DFT results

ScAg3As2O8 (C2/m, monoclinic)
functional: MACE-MPA-0 (machine-learned potential)
remark: without LO-TO splitting
top zone-centre optical mode: 829 cm^-1

Mg3Cd3S4Se2 (P3m1, trigonal)
functional: DFT-r2SCAN
remark: without LO-TO splitting
top zone-centre optical mode: 375 cm^-1